First-principles data

* gas-phase dissociation Ta(OMe)4⁺ → Ta(OMe)3 + OCH3⁺ (rearranged): ωB97M-V//ωB97X-D3(BJ) (remark: not checked against measurements) dissociation energy at 0 K 6.39 eV
* wurtzite GaN in P63mc, Si on N's site, in its lowest form at each charge: DD-r²SCAN (remark: not checked against measurements) transition level above valence band (0/-1) 2.06 eV, pressure coefficient of the transition level's height above the valence band (0/-1) 8 meV/GPa, pressure coefficient of the transition level's depth below the conduction band (0/-1) 30 meV/GPa; vs observed: GaN (P63mc): defect level above the valence band 0.19 eV (for Si, acceptor, N site)
* gas-phase dissociative electron attachment e⁻ + InMe2(StBu) → InMe2 + StBu⁻: PBE0-D3(BJ)//ωB97X-D3(BJ) (remark: not checked against measurements) thermochemical threshold energy at 0 K 1.21 eV
* gas-phase reaction AlH(NMe2)2 → AlH(NMe2) + NMe2: ωB97M-V//PBE0-D3(BJ) (remark: not checked against measurements) bond dissociation enthalpy at 298 K 390.7 kJ/mol, Gibbs energy of reaction at 298 K and 1 bar 334 kJ/mol, Gibbs energy of reaction at 500 K and 1 bar 295 kJ/mol, Gibbs energy of reaction at 700 K and 1 bar 256 kJ/mol
* the gas-phase reaction Pt(C2H4)(CO)3 → Pt(C2H4)(CO)2 + CO: PBE0-D3(BJ) Pt-C distance to the leaving ligand in the reactant 1.949 Å, total Wiberg-Mayer bond order to the leaving ligand 0.71, relaxed force constant of the bond that breaks 195 N/m, Bader charge on the leaving ligand in the reactant -0.12 e, electronic dissociation energy to unrelaxed fragments 145 kJ/mol
* gaseous ReF2, name: rhenium difluoride: r²SCAN-D4//ωB97X-D3(BJ) electronic energy of the quartet relative to the sextet 0.46 eV
* dried amorphous SiO2, with strained, exposed Si and 1.4 free OH per nm², C atom (bonded to N and 2 C; C-N 1.37 Å, C-C 1.39 to 1.40 Å) of intact adsorbed benzotriazole, coverage 0.69 per nm²: HSE06 ΔSCF on r²SCAN+rVV10 geometries (remark: not checked against measurements; one small patch, and a learned potential made the glass; the surface is metastable, as it has a lower form) core-level C 1s binding-energy shift (relative to C bonded to N and 2 C in gaseous benzotriazole, 1.36, 1.39 and 1.41 Å from its heavy neighbours) 1.37 eV
* isolated Al atom dissolved in compacted a-SiO2, q = +2, EF = Eg/2 above the VBM, average of the lowest-energy sites of all cells: r²SCAN+rVV10 on r²SCAN geometries (remark: not checked against measurements; the glass is a bond-switching model) solution energy (against bulk Al) 2.12 eV, solution energy (against a free Al atom) -1.62 eV
* In-Ga-Zn oxide (amorphous, 4:2:3 metal atomic ratio), Zn atom (bonded to 4 O; 3.76 Å from the defect) at an O vacancy holding one H (charge +1; as H on metal; the missing O was bonded to 3 In and 1 Zn; nearest metals In at 1.9 Å, Zn at 2.0 Å, In at 2.5 Å, In at 3.1 Å and Zn at 3.5 Å): r2SCAN meta-GGA (remark: such values missed their lab check; a learned potential made the glass) quadrupole coupling C_Q of ⁶⁷Zn 9.5 MHz, field-gradient asymmetry η 0.64
* Mo(110), with half a layer of O in threefold hollows (2×1), reaction Ru(dmbd)(CO)3 → Ru(dmbd)(CO)2* + CO* (Ru(dmbd)(CO)3 = tricarbonyl(2,3-dimethylbutadiene)ruthenium), 1.12 nm² cell, gas at 10 Pa: transition-state theory on rev-vdW-DF2//r²SCAN+rVV10 (remark: this method missed its lab check on sticking probabilities; the product is barely a minimum) log10 of the reverse rate constant in s⁻¹ (250 °C) 12.4
* gas-phase reaction CH3C(CH2)CCH → CH2C(CH2)CCH + H: ωB97M-V//PBE0-D3(BJ) (remark: not checked against measurements) reaction enthalpy at 298 K 372.6 kJ/mol
* Pmmn Cu3Al(100) with a flat, clean surface, 92 Å² surface cell, with the a axis shorter than b: LAK + Boltzmann transport (remark: the same calculation in r2SCAN missed its lab check on pure metals) diffuseness 1 - p of electron scattering (share of drift momentum lost, 0 if specular) 0.104, added resistivity times thickness per surface of a thick film (averaged over current directions) 1.83 μΩ cm nm, added resistivity times thickness per surface of a thick film (current along [001]) 1.45 μΩ cm nm, added resistivity times thickness per surface of a thick film (current along [010]) 2.22 μΩ cm nm, diffuseness 1 - p of electron scattering (share of drift momentum lost, 0 if specular) (before relaxation) 0.103, added resistivity times thickness per surface of a thick film (if it were fully diffuse) 17.66 μΩ cm nm
* the (122) twin boundary in monoclinic HfO2: DFT (PBEsol) (remark: not checked against measurements; the cut leaves faces that lie above the crystal's plain ones) work of separation 2.20 J/m²
* Ga1 In1 O4 Zn1 in #10, V_O-Sn_In associate, cation-ordered cell, In site with 6 O neighbours (mean In–O 2.19 Å), O site with 1 Ga + 3 In neighbours (mean 2.15 Å), total moment 0 μB at q = +3 and 1 μB at q = +2, metastable configuration at q = +2: r2SCAN meta-GGA (remark: one charge is never the lowest (negative U); the pair isn't bound at some charges; such values missed their lab check) relaxation energy (charge +3, from the geometry of charge +2) 0.91 eV
* gas-phase reaction CH3CN → CH2CN + H: ωB97M-V//PBE0-D3(BJ) reaction enthalpy at 298 K 401.5 kJ/mol
* C5Me5H adsorbed on hydroxylated α-Al2O3(0001), with 15.3 bridging OH per nm², intact molecule, surface coverage 0.73 nm^-2: HSE06-D3//r²SCAN+rVV10 (remark: not checked against measurements) adsorption energy (negative if bound) -1.09 eV